Calculated properties

Formula  Symmetry  Functional  Formation enthalpy [eV per atom]
Ba₂MgAlTe₅  Cmc2₁  r2SCAN+rVV10  -1.26
TiZn₂Al  P4/mmm  r2SCAN meta-GGA  -0.36
TlNbF₆  R3̄  r2SCAN meta-GGA  -3.07
Y13Co2  P-1  r2SCAN meta-GGA  0.03